Crystal	Space group	Case	Functional	Magnetization M [μB per atom]
Ca3FeNb2O9	P-3m1	-	optB86b-vdW	0.13
TiMn2Pt	P4/mmm	spins 90° spiral	LDA	0.00
O15SrV10	Cmce	+3% uniaxial strain along [010], other dimensions held	PBEsol	0.23
BaFePtO6	P-31c	spins ferromagnetic	PBEsol	0.24